First-principles data

Formula & System & Theory & Remark & Isotropic ¹⁷O hyperfine constant A$_{iso}$ [MHz] & Axial component of the ¹⁷O hyperfine tensor, (A∥ − A$_{iso}$)/2 [MHz] & ¹⁷O quadrupolar coupling constant C$_Q$ [MHz] & Site spin magnetisation (Voronoi-cell integration) [electrons] \\
\hline
alpha-quartz silica & H$_\text{i}$–F$_\text{i}$ pair, charge -1, spin 1/2, about C1 symmetry, nucleus: O with 2 Si at 1.60 to 1.62 Å, 2.57 Å from the atom with the most spin, the higher in isotropic coupling's size of 2 such & PBEsol on HSE06 geometries & this charge is never the stable one & -5.83 & -2.61 & -4.97 & 0.015 \\